At the HSE06 level, B2PAs in I-42d (-0.8% uniaxial strain along [001]) shows a mean electron mass of 0.29 m_e.
According to AM05, Zn$_{2}$CaO$_{3}$ in No. 119 has a mean electron mass of 0.27 m_e.
According to rVV10, C5H8O3S2 in P21/c has a mean electron mass of 2.29 m_e.
At the WC level, Sn$_{2}$CaS$_{3}$ in No. 164 shows a mean electron mass of 0.20 m_e.
At the r2SCAN+rVV10 level, SrZn7O8 in P3m1 shows a mean electron mass of 0.21 m_e.
At the HSE06 level, rhombohedral LaGaO3 in R-3c shows a mean electron mass of 0.48 m_e.
According to LDA, C$_{13}$H$_{12}$N$_{2}$O$_{2}$ in No. 2 ((001) plane strained biaxially by +1.6%) has a mean electron mass of 7.78 m_e.
According to HSE06, ordered Sc$_{2}$Te$_{0.5}$Se$_{2.5}$ in No. 5 (+1.2% strain applied along the [100] axis) (remark: doubtful) has a mean electron mass of 1.08 m_e.
According to rVV10, C$_{10}$H$_{22}$Cl$_{4}$Se$_{2}$Sn in No. 15 (remark: doubtful) has a mean electron mass of 7.36 m_e.
According to r2SCAN, CClN in No. 59 (remark: doubtful) has a mean electron mass of 1.00 m_e.
At the mTASK level, an ultrathin sheet of Ge$_{2}$Bi$_{2}$Se$_{5}$ (isotropic in-plane strain of +1%) (remark: doubtful: the cell may not be fully relaxed) shows a mean electron mass of 0.14 m_e.
According to PBEsol, GaCuMgTe$_{3}$ in No. 8 has a mean electron mass of 0.07 m_e.